Compound, Space group, System, Functional, Remark, Result
alpha-Al₂O₃, "R3̄c, no. 167", "point defect Ru_{Al}, net spin 2 μB at charge +1 and 1 μB at charge 0", DFT (r2SCAN), this method missed its lab check, transition level ε(0/+) measured from the VBM 2.17 eV; donor ionization energy (0/+) 4.98 eV
alpha-quartz SiO₂, -, "(Oᵢ–Oᵢ) defect complex, charge -1, spin 1/2, about C1 symmetry, nucleus: O with 1 O at 1.31 Å and 1 Si at 2.03 Å, part of the defect and with the most spin", r2SCAN on HSE06 geometries, -, net spin within the atom's Voronoi cell 0.505 electrons
the reaction N2* → 2 N* on Co/Si-terminated CoSi(100) precovered with 15.4 Si per nm², -, 1.17 nm² cell, optB88-vdW//rev-vdW-DF2, not checked against measurements; the surface itself rearranges, ΔE_rxn (species adsorbed separately) -2.70 eV
the aqueous oxidation of the Si-Ge bond of SiH2(GeH3)-GeH3 (a cluster model of SiGe) by H2O2 with F⁻, -, "3 further explicit waters, etchant at 1 mol/L, its parts already together, multistep oxidation", ωB97M-V/C-PCM//B3LYP-D4, this method missed its lab check; ωB97M-V's barriers for Ge and SiGe are far above those from measured etch rates, Gibbs free energy barrier at 25 °C (largest rise from the reactants or any preceding minimum) 96.7 kJ/mol; per-bond log10 TST rate (rate in s⁻¹) for 1 M preassociated etchant at T = 25 °C -4.2
the aqueous cleavage of the Si-F bond of Si(OH)3-F by OH⁻, -, "3 further explicit waters, etchant at 1 mol/L, associative path", PBE0-D3(BJ)/SMD//B3LYP-D4, this method missed its lab check, Gibbs free energy barrier at 25 °C (largest rise from the reactants or any preceding minimum) 50.9 kJ/mol; lg(k/s⁻¹) per bond from Eyring theory at 25 °C and c(etchant) = 1 mol/L 3.9
an isolated pair of neutral Fe and Ir atoms, -, "lowest electronic state found, relative to the separate atoms", scalar-relativistic CCSD(T), not checked against measurements, E_int at R = 0.3 Å 10923.8 eV; E_int at R = 0.35 Å 7225.9 eV; E_int at R = 0.9 Å 235.2 eV
previously adsorbate-free noncrystalline InGaZnO₄ surface carrying 6.9 hydrogen adatoms per square nanometer, -, 1.16 nm² cell, r2SCAN+rVV10, "a rebuilt layer, which a real surface needn't reach; from a provisional projection; one patch of a glass that a learned potential made", average H–O ICOHP of added H bonded to 1 O -9.29 eV; mean hydrogen–oxygen bond order (ICOBI) for added hydrogen bound to 1 O 0.74
TiAl3-type TaPd₃, -, r2SCAN structure, LAK + Boltzmann transport with a constant mean free path, not checked against measurements, "orbital MR (B ⊥ I, Bλ = 100 T nm, three-axis average) 0.31 %; orbital MR (B ⊥ I, Bλ = 1000 T nm, three-axis average) 15 %; longitudinal orbital magnetoresistance Δρ/ρ at Bℓ = 100 T nm, averaged over three axes 0.20 %; longitudinal orbital magnetoresistance Δρ/ρ at Bℓ = 1000 T nm, averaged over three axes 13 %"
gas-phase reaction HfCl3(SH) → HfCl3 + SH, -, -, a collision-limit estimate on PBE0-D3(BJ), not checked against measurements, "maximum possible log10 k∞ at 200 °C, k∞ in s⁻¹ -25.5; maximum possible log10 k∞ at 300 °C, k∞ in s⁻¹ -18.1; maximum possible log10 k∞ at 400 °C, k∞ in s⁻¹ -12.9"
"MFM capacitor at V = 0 (film: Pca21 ZrO₂ (001), both electrodes: WN (0001) with N termination)", -, "8 cation planes thick, NiAs-type WN strained to fit the film, abrupt single-domain model, polarization counted from cubic fluorite", PBEsol on r2SCAN+rVV10 geometries, not checked against measurements; the electrode is strained by up to 6.8%; an electrode reconstructed, out-of-plane electric field E_z inside the film (negative if antiparallel to P) 8.7 MV/cm
Ge-Ge bond cleavage by HF in the germanium cluster model GeH(OH)₂-GeH₃ in water, -, "3 further explicit waters, etchant at 1 mol/L, an alternative to the lowest path found, direct path with no adduct", r2SCAN-D4/SMD//B3LYP-D4, this method missed its lab check; ωB97M-V's barriers for Ge and SiGe are far above those from measured etch rates, Gibbs free energy barrier at 25 °C (largest rise from the reactants or any preceding minimum) 135.0 kJ/mol
"aqueous conversion of [Hg(C2H5NO2)(OH)(H2O)]⁺ (seesaw, singlet, ligand bound by 1 amine N and 1 carboxyl O, protonated at carboxyl O) to [Hg(C2H5NO2)(OH)]⁺ (T-shaped, singlet, ligand bound by 1 amine N and 1 carboxyl O, protonated at carboxyl O)", -, "balanced by liquid water; ligand, in any protonation state: glycinate", ωB97M-V/SMD//B3LYP-D4 with 12 explicit outer waters and a learned potential's vibrations, not checked against measurements; unsure by about 10 kJ/mol, standard Gibbs free energy change at 25 °C 13.0 kJ/mol
"In-Ga-Zn oxide (amorphous, 5:1:3 metal atomic ratio)", -, "O atom (bonded to 3 In and 1 Zn; 2.80 Å from the defect) at an O vacancy (charge 0; the missing O was bonded to 3 In and 1 Zn; nearest metals In at 1.7 Å, In at 1.9 Å, Zn at 2.2 Å, In at 2.7 Å and In at 3.5 Å)", DFT (r2SCAN), not checked against measurements; a learned potential made the glass; with the core hole its sign may differ, O 1s XPS binding energy shift (initial-state approximation) referenced to the mean of all O sites in the defect-free film 0.13 eV; change in the atom's initial-state O 1s binding energy on introducing the defect 0.06 eV
a free-standing (111) film of 5 cation layers cut from polar orthorhombic (Pca21) HfO2, -, "polar axis c, with 3 HCl taken up on each face per 45 Å² cell", one-shot HSE06 on r2SCAN+rVV10 orbitals and geometries, this method missed its lab check; sensitive to the arrangement of H; the k-mesh can miss a band edge, bulk-referenced ionization potential of the positively polarized surface 8.27 eV; bulk-referenced ionization potential of the negatively polarized surface 9.96 eV
dissociation of Ta((CH₃)₃CN)(NH₂)* into Ta(NH₂)* and (CH₃)₃CN* on N-terminated ε-TaN(101̄1), -, -, r2SCAN+rVV10//rev-vdW-DF2, this method puts whole depositions too far uphill, ΔE_rxn (species adsorbed separately) 0.27 eV
RuAl, "Pm3̄m, no. 221", "Co substituting for Ru at the (110) antiphase boundary, with a shift of 1/2[1-11], after sliding sideways from the ideal structure", DFT (r2SCAN), -, magnetic moment of Co at the site nearest the fault plane 1.34 Bohr magnetons; magnetic moment of Co far from the fault 0.40 Bohr magnetons
the gas-phase ligand exchange Ga(CH3)3 + Al(C2H5)3 → Ga(C2H5)(CH3)2 + Al(C2H5)2(CH3), -, -, PW6B95-D3(BJ)//ωB97X-D3(BJ), not checked against measurements, ΔH of reaction at 298 K -3.3 kJ/mol
Al₄Ca, "I4/mmm, no. 139", "point defect v_{Al}, site of multiplicity 4 and symmetry -4m2", RPBE + dilute-defect thermodynamics with r2SCAN vibrations, the same calculation in r2SCAN missed its lab check on diffusion in compounds, "lg c_d at thermal equilibrium, 400 °C, stoichiometric material, c_d per lattice site -5.2; log10 of the equilibrium defect concentration per lattice site at 400 °C with 0.2 at.% excess Al -5.8; log10 of the equilibrium defect concentration per lattice site at 400 °C with 0.2 at.% excess Ca -2.5"
gas-phase reaction W(CO)5(NH3) → W(CO)4(NH3) + CO, -, -, a collision-limit estimate on ωB97M(2)//PBE0-D3(BJ), not checked against measurements, "maximum possible log10 k∞ at 200 °C, k∞ in s⁻¹ -0.3; maximum possible log10 k∞ at 300 °C, k∞ in s⁻¹ 3.1; maximum possible log10 k∞ at 400 °C, k∞ in s⁻¹ 5.5"
N on O's site in amorphous In-Zn oxide (In:Zn = 1:2), -, "at an O site originally bonded to Zn at 2.00 Å, In at 2.08 Å, Zn at 2.09 Å, In at 2.09 Å", DFT (r2SCAN), "a learned potential made the glass; not checked against measurements, and a related check on crystals missed; a single hole may be bound too weakly; one site in one model; may include the glass's own relaxation; includes a lasting rearrangement of the glass", donor ionization energy (0/+) 0.05 eV; transition level ε(-/0) measured down from the CBM 0.31 eV; transition level ε(0/+) measured from the VBM 0.94 eV; acceptor ionization energy (-/0) 0.68 eV
c-Si, -, "point defect Auᵢ, net spin 0 μB at charge +1 and 1 μB at charge 0", DFT (r2SCAN), one charge is never the lowest (negative U); such values missed their lab check, "Franck–Condon shift d_FC in charge state +1, from the geometry of charge state 0 0.18 eV"
the aqueous cleavage of the Ga-P bond of GaCl2(H2O)-PH2 (a cluster model of GaP) by water, -, "3 further explicit waters, in pure water, hydrolysis", ωB97M-V/SMD//B3LYP-D4, "this method missed its lab check; the metal has fewer neighbors than in many solids, so may react far more easily than its film; the metal may hold too few waters; ωB97M-V's barriers on metals are below measured ones", Gibbs free energy barrier at 25 °C (largest rise from the reactants or any preceding minimum) 63.8 kJ/mol; log10 of the reaction rate per bond in 1/s from the Eyring equation for pure water at 25 °C 1.6
SiC, "F4̄3m, no. 216", "Si-site Se at the (111) ESF, charge 0", PBEsol on r2SCAN geometries, not checked against measurements; the charge may not stay on the guest; a lower structure may be missing, segregation energy at the site closest to the fault plane (negative = bound) 0.249 eV
Mg-substituted polar orthorhombic HfO₂ with Mg on 3.12% of cation sites and 1.56% of the O sites vacant to compensate it, -, "clamped to the polar phase's (001) plane at +1% biaxial strain, in its own lowest orientation, one quasi-random Hf31MgO63 cell", DFT (PBEsol), not checked against measurements, calculated band gap (counting any defect levels) 3.79 eV
YCuAl, "P6̄2m, no. 189", r2SCAN structure, LAK, -, areal ballistic conductance for transport normal to the (0001) plane 0.528 ×10¹⁵ S/m²; areal ballistic conductance for transport normal to the (101̄0) plane 0.443 ×10¹⁵ S/m²; areal ballistic conductance for transport normal to the (112̄0) plane 0.445 ×10¹⁵ S/m²; areal ballistic conductance for transport normal to the (101̄1) plane 0.560 ×10¹⁵ S/m²
elementary step AlClF₂* → AlF₂* + Cl* at the Al/Rh-terminated (110) surface of RhAl, -, -, rev-vdW-DF2, this method missed its lab check, "activation energy from the adsorbed reactant 0.21 eV; transition-state level on the energy profile, with the gas-phase reactant as zero -1.82 eV"
Si-substituted HfO₂ with the tetragonal P42/nmc structure and an Si cation fraction of 6.25%, -, "clamped to the polar phase's (001) plane at -2% biaxial strain, in its own lowest orientation, one quasi-random Hf30Si2O64 cell", r2SCAN+rVV10, "the tetragonal cell is distorted, and is tetragonal only on average", mean Bader charge on Si atoms 3.31 e; mean Bader charge on Hf atoms 2.73 e; mean Bader charge on O atoms -1.38 e
antipolar Pbca ZrO₂ with a cation-site Y fraction of 6.25% and O-site vacancy fractions of 1.56% compensating plus 1.56% uncompensated, -, "stress-free, one quasi-random Zr30Y2O62 cell", HSE06 on r2SCAN+rVV10 geometries, not checked against measurements, calculated band gap (counting any defect levels) 2.07 eV
Ru, P63/mmc, "S on Ru's site at the prismatic ⟨a⟩ edge dislocation, Burgers vector 1/3⟨11-20⟩, line along [0001], glide plane (1-100), one defect per 8.5 Å of line", RPBE on PBEsol geometries, the same calculation in r2SCAN missed its lab check in other metals, binding energy to the dislocation (positive = attractive) 2.59 eV
aqueous [Ga(NH₃)₅(H₂O)]³⁺ ion, -, "octahedral, singlet", ωB97M-V/SMD//B3LYP-D4 with no outer waters, -, energy of the highest occupied molecular orbital -11.695 eV; orbital energy of the possibly diffuse LUMO 0.238 eV; ΔG_solv (implicit solvent) -1826.5 kJ/mol; dipole moment about the center of mass 1.66 D
gaseous CrOBr3⁺, -, cation of: tribromooxochromium, ωB97M-V//ωB97X-D3(BJ), a ground state's spin is unsure, multiplicity of the most stable spin state 1
amorphous In-Ga oxide (In:Ga = 1:2), -, "O atom (bonded to 2 In and 2 Ga; 3.98 Å from the defect) at interstitial H (charge -1; as H on metal; nearest metals Ga at 1.8 Å, In at 1.9 Å, In at 2.7 Å, Ga at 2.9 Å and Ga at 3.4 Å)", DFT (r2SCAN), "not checked against measurements; a learned potential made the glass; usually not the lowest form at this charge; without the cell's charged background, about 0.2 eV higher per unit of positive charge; with the core hole its sign may differ", O 1s XPS binding energy shift (initial-state approximation) referenced to the mean of all O sites in the defect-free film -0.29 eV; change in the atom's initial-state O 1s binding energy on introducing the defect -0.10 eV